Task: estimate the HSE06 result for tetragonal SrRu2GeAs in #107 (under biaxial strain of +2% in the (001) plane).
Answer: volume 19.4 Å³/atom

Task: estimate the r²SCAN result for Ge2N2O in Cmc21 (+3% uniaxial strain along [010]).
Answer: energy relative to the unstrained cell 5.853 meV/atom and uniaxial stress, positive in tension 4.607 GPa